1. Zn3InAlSe6 in R3, neutral Se vacancy (next to 1 Al, 1 In and 1 Zn), 33-atom cell, from the pure elements: SCAN+rVV10 (remark: doubtful: it includes the strain energy of another functional's geometry) defect formation energy 2.7 eV
2. MoTa3Si2 in Fmm2, neutral silicon-on-molybdenum antisite defect (Si_Mo), 36-atom cell, from the pure elements: PBEsol defect formation energy 1.4 eV
3. La2AsTe in R-3m, neutral H interstitial, 28-atom cell, from the pure elements: HSE06 (remark: doubtful: it includes the strain energy of another functional's geometry) defect formation energy -0.1 eV
4. Co2TaTi in P4/mmm, neutral titanium-on-tantalum antisite defect (Ti_Ta), 32-atom cell, from the pure elements: PBEsol defect formation energy -0.2 eV
5. Al2GaBAs4 in R3m, neutral missing aluminum atom (v_Al) (site 1 of 2), 32-atom cell, from the pure elements: r2SCAN (remark: doubtful) defect formation energy 3.7 eV
6. FeLaBa2O6 in Fm-3m, neutral oxygen interstitial (O_i), 30-atom cell, from the pure elements: r2SCAN+rVV10 (remark: not the ground state; doubtful: it includes the strain energy of another functional's geometry) defect formation energy 1.0 eV
7. Cd3Mg3STe5 in P3m1, neutral missing sulfur atom (v_S), 48-atom cell, from the pure elements: PBEsol+D3(BJ) (remark: doubtful: it includes the strain energy of another functional's geometry) defect formation energy 3.0 eV
8. Ga4In3P5As2 in Cm, neutral phosphorus-on-indium antisite defect (P_In) (site 3 of 3), 42-atom cell, from the pure elements: SevenNet-0 (machine-learned potential) defect formation energy 0.5 eV
9. ordered W0.25Mo0.75P1.5As0.5 in Cm, neutral arsenic-on-molybdenum antisite defect (As_Mo) (site 3 of 3), 36-atom cell, from the pure elements: r2SCAN-L (remark: doubtful: it includes the strain energy of another functional's geometry) defect formation energy 4.0 eV
10. NbMo2Se2Te4 in P3m1, neutral Te vacancy (site 3 of 4), 36-atom cell, from the pure elements: HSE06 (remark: doubtful: it includes the strain energy of another functional's geometry) defect formation energy 2.7 eV
11. Co2PdAl3 in P4/mmm, neutral Co vacancy, 24-atom cell, from the pure elements: MACE-MPA-0 (machine-learned potential) (remark: doubtful: it relaxed to a cell whose proportions differ from the given one's by over 8%) defect formation energy 1.2 eV
12. W5Ta3 in Im-3m, neutral missing tungsten atom (v_W) (next to 6 Ta and 2 W), 32-atom cell, W-rich: PET-MAD-S 1.6 (machine-learned potential) defect formation energy 2.8 eV
13. ordered Mg0.2Cd0.8Se0.4Te0.6 in Cm, neutral selenium-on-tellurium antisite defect (Se_Te) (next to 3 Cd and 1 Mg), 30-atom cell, from the pure elements: PET-OMat-S (machine-learned potential) defect formation energy -0.4 eV
14. BiIn2Te in R-3m, neutral missing indium atom (v_In), 28-atom cell, from the pure elements: PBEsol defect formation energy 0.6 eV
15. SnGe4Si in P1, neutral germanium-on-silicon antisite defect (Ge_Si) (next to 2 Ge and 2 Sn), 24-atom cell, from the pure elements: LDA (remark: doubtful: it includes the strain energy of another functional's geometry) defect formation energy -0.1 eV
16. FeCoPt2 in Cm, neutral Co vacancy, 36-atom cell, from the pure elements: r2SCAN (remark: doubtful: this method may have relaxed the cell to another structure than the given one) defect formation energy 1.2 eV
17. SnCd7S2Se6 in Cm, neutral missing selenium atom (v_Se) (site 6 of 6), 32-atom cell, from the pure elements: HSE06 (remark: doubtful: it includes the strain energy of another functional's geometry) defect formation energy 2.6 eV
18. ordered PtNi3Ge1.5Si2.5 in Pm, neutral missing silicon atom (v_Si) (site 4 of 5), 32-atom cell, from the pure elements: LDA (remark: doubtful: it includes the strain energy of another functional's geometry) defect formation energy 2.7 eV
19. KLaIn2Cl6 in R3, neutral H interstitial, 30-atom cell, from the pure elements: r2SCAN+rVV10 (remark: doubtful: it includes the strain energy of another functional's geometry) defect formation energy 1.4 eV
20. InSc6YN8 in P4/mmm, neutral missing scandium atom (v_Sc) (site 2 of 3), 32-atom cell, from the pure elements: PET-OMat-S (machine-learned potential) defect formation energy 9.0 eV
21. Au5Ba2As3 in P-4m2, neutral gold-on-barium antisite defect (Au_Ba), 30-atom cell, from the pure elements: HSE06 (remark: doubtful: it includes the strain energy of another functional's geometry) defect formation energy 3.3 eV
22. WTaSSe3 in P-6m2, neutral missing selenium atom (v_Se) (site 2 of 3), 36-atom cell, from the pure elements: HSE06 (remark: doubtful: it includes the strain energy of another functional's geometry) defect formation energy 2.1 eV
23. Zn7PtSr2 in P-4m2, neutral xenon at an interstitial site (Xe_i), 30-atom cell, from the pure elements: r2SCAN+SOC (remark: doubtful: it includes the strain energy of another functional's geometry) defect formation energy 6.4 eV
24. Bi4GaCa2 in I4/mmm, neutral missing calcium atom (v_Ca), 28-atom cell, from the pure elements: PBEsol defect formation energy 2.3 eV
25. ordered Cd0.5Zn0.5S0.8Se0.2 in Cm, neutral missing zinc atom (v_Zn) (site 2 of 5), 40-atom cell, from the pure elements: r2SCAN+rVV10 (remark: doubtful: it includes the strain energy of another functional's geometry) defect formation energy 4.5 eV
26. Sn4TiSe10, neutral missing selenium atom (v_Se) (site 1 of 5) in a sheet, 30-atom cell, from the pure elements: r2SCAN+rVV10 defect formation energy 1.2 eV
27. congolite (Fe3B7O13Cl), neutral missing boron atom (v_B) (site 2 of 3), 48-atom cell, from the pure elements: PBEsol defect formation energy 5.3 eV
28. Ga3BNP3 in Amm2, neutral missing gallium atom (v_Ga) (next to 1 N), 32-atom cell, from the pure elements: PBEsol defect formation energy 3.3 eV
29. CrWNb2C2 in P4mm, neutral niobium-on-tungsten antisite defect (Nb_W), 24-atom cell, from the pure elements: PBEsol defect formation energy -0.2 eV
30. SrZnB2O5 in C2, neutral H interstitial, 27-atom cell, from the pure elements: MACE-MPA-0 (machine-learned potential) defect formation energy 0.5 eV
31. Ag7Pt5 in Pm, neutral platinum-on-silver antisite defect (Pt_Ag) (site 3 of 7), 36-atom cell, Pt-rich: PBEsol defect formation energy 0.2 eV
32. Al5Ge in Cmmm, neutral boron at an interstitial site (B_i), 36-atom cell, Ge-rich: PBEsol defect formation energy 0.9 eV